hexagonal ordered Mg0.625Hg0.375 (P6_3/mcm), neutral missing mercury atom, Hg-rich limit, 32-atom supercell | r2SCAN | ΔE_f: 1.2 eV
fcc titanium, (1 1 1) facet, film thickness 9.5 Å | PBE | workfunction: 4.5 eV; vs measured: Ti (P63/mmc): work function = 4.33 eV (approximate)